DFT results

Formula & Space group & Case & Method & EA [eV] & measured \\
\hline
chalcopyrite CuGaSe2 & I-42d & (110) surface, 4.0 Å film & PBEsol & 3.7 & CuGaSe2 (I-42d): electron affinity 4 eV \\
triclinic NaIBr₃(001) surface & P1̄ & 16.1 Å film & PBEsol & 4.9 & - \\
Ce2N2Se & P-3m1 & (10-11) surface, 9.1 Å film & HSE06 & 1.3 & - \\
monoclinic sodium thallium bromide Na₃Tl₂Br₅(100) surface & C2/m & 18.9 Å film & PBEsol & 2.9 & - \\